DFT results

clean α-Al2O3(0001), surface Al atom (bonded to 3 O, and to O of the adsorbate; 0.3 Å above the adsorbate-free surface's top heavy atom; one of 3 alike) beside intact adsorbed Ti(OMe)4, coverage 0.73 per nm² / HSE06 ΔSCF on r²SCAN+rVV10 geometries (remark: its lab check passed, but had no case like this; its calibration, in a metal, may not carry over) / Al 2p3/2 core ionization energy (relative to the vacuum level of the surface with no adsorbate, calibrated using one experimental peak) 78.50 eV
bare Cu(111), Al atom (in C4H10AlO; bonded to O and C, and to 3 Cu of the surface) of the adsorbed product of the step AlMe2(OiPr) → AlMe(OiPr)* + Me*, coverage 1.14 per nm² / r²SCAN ΔSCF on r²SCAN+rVV10 geometries (remark: its lab check passed, but had no case like this; its calibration, in a metal, may not carry over; the product may have lower forms) / Al 2p3/2 BE (vs. EF, one-point calibration to experiment) 72.84 eV
AlN(10-10), with one F on each top Al and one H on each top N, surface Al atom (bonded to 3 N, and to Cl of the adsorbate; 1.5 Å below the adsorbate-free surface's top heavy atom) beside reacted SiH2Cl2 (split into ClFH2Si (with F from the slab, with no bond to the surface) and Cl (on Al)), coverage 1.08 per nm² / PBEsol ΔSCF on r²SCAN+rVV10 geometries (remark: its lab check passed, but had no case like this; its calibration, in a metal, may not carry over; other products may be lower) / Al 2p3/2 core ionization energy (relative to the vacuum level of the surface with no adsorbate, calibrated using one experimental peak) 80.14 eV
clean GaAs(110) surface, Al atom (bonded to 2 C and Cl, and to As of the surface) of intact adsorbed AlMe2Cl, coverage 0.74 per nm² / r²SCAN ΔSCF on r²SCAN+rVV10 geometries (remark: its lab check passed, but had no case like this; its calibration, in a metal, may not carry over) / Al 2p3/2 core ionization energy (relative to the vacuum level of the surface with no adsorbate, calibrated using one experimental peak) 78.14 eV
bare (0001)-oriented cobalt surface, Al atom (in CH3Al; bonded to C, and to 3 Co of the surface) of reacted AlHMe2 (split into CH3Al (on Co), H (on Co) and CH3 (on Co)), coverage 1.19 per nm² / RPBE ΔSCF on r²SCAN+rVV10 geometries (remark: its lab check passed, but had no case like this; its calibration, in a metal, may not carry over; other products may be lower) / Al 2p3/2 BE (vs. EF, one-point calibration to experiment) 72.50 eV
(2×1)-reconstructed Si0.5Ge0.5(100) with each dimer atom capped by a single Cl, Al atom (in C4H10Al; bonded to 2 C, and to Cl of the surface) of reacted AlEt3 (split into C4H10AlCl (with Cl from the slab, with no bond to the surface) and C2H5 (on Si)), coverage 0.82 per nm² / PBEsol ΔSCF on r²SCAN+rVV10 geometries (remark: its lab check passed, but had no case like this; one random arrangement of the alloy; its calibration, in a metal, may not carry over; other products may be lower) / Al 2p3/2 core ionization energy (relative to the vacuum level of the surface with no adsorbate, calibrated using one experimental peak) 78.38 eV